Calculated properties

orthorhombic VCrPt₄ intermetallic (space group Pmmm) by PBEsol+DMFT → largest local d moment surviving at long times in the paramagnet 2.589 μB, largest instantaneous d-shell moment m_inst 3.147 μB
Co2FeSi (space group Fm-3m), +1.5% biaxial strain in the (001) plane by PBEsol+DMFT → largest local d moment surviving at long times in the paramagnet 2.522 μB, largest instantaneous d-shell moment m_inst 2.727 μB
monoclinic VWPt₂ intermetallic (space group C2/m) by PBEsol+DMFT → largest local d moment surviving at long times in the paramagnet 0.371 μB, largest instantaneous d-shell moment m_inst 1.899 μB, mass enhancement factor 1.231
MgNb2Ir3 (space group P4/mmm) by PBEsol+DMFT → largest local d moment surviving at long times in the paramagnet 0.117 μB, largest instantaneous d-shell moment m_inst 1.710 μB, mass enhancement factor 1.076
triclinic Hg₂MnZnS₂Se₂ (space group P1) by PBEsol+DMFT → largest local d moment surviving at long times in the paramagnet 4.791 μB, largest instantaneous d-shell moment m_inst 4.813 μB
VNbCSn (space group P-3m1) by PBEsol+DMFT → largest local d moment surviving at long times in the paramagnet 0.188 μB, largest instantaneous d-shell moment m_inst 1.819 μB, mass enhancement factor 1.180
rhombohedral lanthanum chromium nickel oxide La₂CrNiO₆ (space group R3̄) by PBEsol+DMFT → largest local d moment surviving at long times in the paramagnet 1.954 μB, largest instantaneous d-shell moment m_inst 2.278 μB
tetragonal ZrVPb intermetallic (space group I4/mmm) by PBEsol+DMFT → largest local d moment surviving at long times in the paramagnet 0.565 μB, largest instantaneous d-shell moment m_inst 2.045 μB, mass enhancement factor 1.416
tetragonal MnCo intermetallic (space group P4/mmm) by PBEsol+DMFT → largest local d moment surviving at long times in the paramagnet 1.017 μB, largest instantaneous d-shell moment m_inst 2.261 μB, mass enhancement factor 2.101
cubic Ti₂NbGa intermetallic (space group Fm3̄m) by PBEsol+DMFT → largest local d moment surviving at long times in the paramagnet 0.132 μB, largest instantaneous d-shell moment m_inst 1.681 μB, mass enhancement factor 1.154
tetragonal VCuZn₆ intermetallic (space group P4/mmm) by PBEsol+DMFT → largest local d moment surviving at long times in the paramagnet 1.415 μB, largest instantaneous d-shell moment m_inst 2.424 μB, mass enhancement factor 1.949
monoclinic ordered Ta₀.₇₅Nb₀.₂₅As (space group C2) by PBEsol+DMFT → largest local d moment surviving at long times in the paramagnet 0.054 μB, largest instantaneous d-shell moment m_inst 1.726 μB, mass enhancement factor 1.025
tetragonal calcium rhodium silver nitride Ca₂RhAgN (space group P4/mmm) by PBEsol+DMFT → largest local d moment surviving at long times in the paramagnet 0.051 μB, largest instantaneous d-shell moment m_inst 1.153 μB, mass enhancement factor 1.047
Ni2AuCd (space group P4/mmm) by PBEsol+DMFT → largest local d moment surviving at long times in the paramagnet 0.219 μB, largest instantaneous d-shell moment m_inst 0.961 μB, mass enhancement factor 1.935
cubic barium ruthenium zinc oxide Ba₂RuZnO₆ (space group Fm3̄m), uniaxially strained by +1% along [111] by PBEsol+DMFT (remark: not the ground state) → largest local d moment surviving at long times in the paramagnet 1.374 μB, largest instantaneous d-shell moment m_inst 2.074 μB, mass enhancement factor 2.081
hexagonal LaRu₂Zn₃ intermetallic (space group P6/mmm) by PBEsol+DMFT → largest local d moment surviving at long times in the paramagnet 0.200 μB, largest instantaneous d-shell moment m_inst 1.459 μB, mass enhancement factor 1.205
orthorhombic WRuIrRh intermetallic (space group Pmmm) by PBEsol+DMFT → largest local d moment surviving at long times in the paramagnet 0.084 μB, largest instantaneous d-shell moment m_inst 1.533 μB, mass enhancement factor 1.085
fcc elemental ruthenium by PBEsol+DMFT → largest local d moment surviving at long times in the paramagnet 0.143 μB, largest instantaneous d-shell moment m_inst 1.597 μB, mass enhancement factor 1.223
trigonal CoIn₂SnBi intermetallic (space group P3m1) by PBEsol+DMFT → largest local d moment surviving at long times in the paramagnet 0.248 μB, largest instantaneous d-shell moment m_inst 1.385 μB, mass enhancement factor 1.302
orthorhombic CaNiOS (space group Cmc2₁) by PBEsol+DMFT → largest local d moment surviving at long times in the paramagnet 0.690 μB, largest instantaneous d-shell moment m_inst 1.273 μB, mass enhancement factor 2.222
monoclinic TiSi₂O₆ (space group C2) by PBEsol+DMFT → largest local d moment surviving at long times in the paramagnet 0.000 μB, largest instantaneous d-shell moment m_inst 1.193 μB
rhombohedral iron hafnium fluoride FeHfF₆ (space group R3̄m) by PBEsol+DMFT → largest local d moment surviving at long times in the paramagnet 3.918 μB, largest instantaneous d-shell moment m_inst 3.929 μB
cubic titanium palladium platinum germanide Ti₄PdPt₃Ge₄ (space group P4̄3m) by PBEsol+DMFT → largest local d moment surviving at long times in the paramagnet 0.055 μB, largest instantaneous d-shell moment m_inst 1.581 μB
orthorhombic NbCu₅ intermetallic (space group Cmmm) by PBEsol+DMFT → largest local d moment surviving at long times in the paramagnet 0.137 μB, largest instantaneous d-shell moment m_inst 1.783 μB, mass enhancement factor 1.077
TaNiP (space group P63/mmc), on the lattice of HfNiP by PBEsol+DMFT → largest local d moment surviving at long times in the paramagnet 0.000 μB, largest instantaneous d-shell moment m_inst 0.973 μB, mass enhancement factor 1.040
tetragonal scandium ruthenium phosphide ScRu₂P₂ (space group I4/mmm) by PBEsol+DMFT → largest local d moment surviving at long times in the paramagnet 0.031 μB, largest instantaneous d-shell moment m_inst 1.427 μB, mass enhancement factor 1.064
rhombohedral V₃Mo₃Ni₂ intermetallic (space group R32) by PBEsol+DMFT → largest local d moment surviving at long times in the paramagnet 0.379 μB, largest instantaneous d-shell moment m_inst 1.881 μB, mass enhancement factor 1.369
cubic ScCdPd₄ intermetallic (space group F4̄3m), lattice fixed to that of ScCdNi₄ by PBEsol+DMFT → largest local d moment surviving at long times in the paramagnet 0.016 μB, largest instantaneous d-shell moment m_inst 0.676 μB, mass enhancement factor 1.031
monoclinic PtPdIn intermetallic (space group C2/m) by PBEsol+DMFT → largest local d moment surviving at long times in the paramagnet 0.010 μB, largest instantaneous d-shell moment m_inst 0.696 μB, mass enhancement factor 1.014
monoclinic Ca₂Ni₂Ga intermetallic (space group C2/m) by PBEsol+DMFT → largest local d moment surviving at long times in the paramagnet 0.044 μB, largest instantaneous d-shell moment m_inst 0.922 μB, mass enhancement factor 1.159
VSi2 (space group Fddd) by PBEsol+DMFT → largest local d moment surviving at long times in the paramagnet 0.186 μB, largest instantaneous d-shell moment m_inst 1.830 μB, mass enhancement factor 1.196
cubic perovskite BaNbO3 (space group Pm-3m) by PBEsol+DMFT → largest local d moment surviving at long times in the paramagnet 0.179 μB, largest instantaneous d-shell moment m_inst 1.488 μB, mass enhancement factor 1.234